r2SCAN gives BaSi2O5 in Pnma, #62 a hole mass (along c) of 5.9 m_e, a hole mass (along b) of 9.0 m_e and a hole mass (along a) of 9.4 m_e.